formula, space group, case, theory, average nearest-neighbor distance [Å], film thickness (nucleus to nucleus) [Å], minimum atomic pair distance r_min [Å]
RuCoGaAl(110) slab, P4mm, 8.4 Å thick, PBE, 2.490, 6.612, 2.406
InAl2P2As, P3m1, "(11-20) surface, 8.0 Å film", PBEsol, 2.386, 6.745, 2.318